DFT results

With vdW-DF-cx, we obtain for Mg4Ag5Zn (P4/mmm) a DOS within ~0.2 eV of EF of 0.258 states/eV per atom.
With BEEF-vdW, we obtain for Al4AgCo2Ir (R-3m, rhombohedral) a DOS within ~0.2 eV of EF of 0.639 states/eV per atom.
With DFT (LDA), we obtain for the (100) facet of AgCaSr (I4mm, tetragonal) (slab thickness = 9.5 Å) a DOS within ~0.2 eV of EF of 0.773 states/eV per atom.
With DFT-r2SCAN, we obtain for InZnAuBa (R3m, rhombohedral) a DOS within ~0.2 eV of EF of 0.740 states/eV per atom and an average Fermi velocity of 3.897 10⁵ m/s.
With DFT-PBEsol, we obtain for the (110) facet of HgTm (Pm-3m, cubic) (slab thickness = 10.4 Å) a DOS within ~0.2 eV of EF of 4.775 states/eV per atom, a spin polarisation of the electronic states near the Fermi level of -85.88 % and a maximum local spin moment of 1.290 Bohr magnetons.
Calculations on the (100) facet of NiCo2Mo (I-4m2, tetragonal) (slab thickness = 7.1 Å) with optB86b-vdW yield a DOS within ~0.2 eV of EF of 1.304 states/eV per atom, a spin polarisation of the electronic states near the Fermi level of -29.57 % and a maximum local spin moment of 1.577 Bohr magnetons.
Calculations on L10 NiFe (P4/mmm, tetragonal) with vdW-DF yield a DOS within ~0.2 eV of EF of 0.602 states/eV per atom, an average Fermi velocity of 4.713 10⁵ m/s, a spin polarisation of the electronic states near the Fermi level of -39.02 % and a maximum local spin moment of 2.544 Bohr magnetons. Measurements on Fe0.5Ni0.5 (alloy, Fm-3m) find an ordered moment of 2.6 μB (for Fe, neutron diffraction and magnetometry).
Calculations on the (101) facet of AlAu8 (I4/mmm, tetragonal) (slab thickness = 10.8 Å) with DFT-PBEsol yield a DOS within ~0.2 eV of EF of 0.352 states/eV per atom.
Calculations on the (110) facet of CrNb4N5 (I4/m, tetragonal) (slab thickness = 9.7 Å) with DFT-HSE06 yield a DOS within ~0.2 eV of EF of 0.303 states/eV per atom, a spin polarisation of the electronic states near the Fermi level of 0.20 % and a maximum local spin moment of 2.668 Bohr magnetons.
Calculations on the (0001) facet of W5Ta2 (R-3m, rhombohedral) (slab thickness = 19.3 Å) with DFT-PBEsol yield a DOS within ~0.2 eV of EF of 0.626 states/eV per atom.
With r2SCAN+SOC, we obtain for the (100) surface of Ti6RhCu (I4/mmm) (10.6 Å film) a DOS within ~0.2 eV of EF of 1.141 states/eV per atom.
Calculations on GaNi2La2 (C2/c, monoclinic) with HSE12 yield a DOS within ~0.2 eV of EF of 0.484 states/eV per atom.